Computed values

compound	symmetry	method	result
Ra2Sc2O5	Pbam	DFT (r2SCAN)	mean Bader charge (Ra) 1.56 e; mean Bader charge (Sc) 2.01 e; mean Bader charge (O) -1.43 e
UCuP2	I4/mmm	DFT (r2SCAN)	mean Bader charge (U) 1.66 e; mean Bader charge (Cu) 0.19 e; mean Bader charge (P) -0.92 e